crystal; case; theory; shortest N-Ru bond length between adsorbate and surface [Å]
atomic N adsorbed on Ru(0001), with a quarter layer of O in hcp hollows (2×2); 0.99 adsorbates per nm²; rev-vdW-DF2; 1.88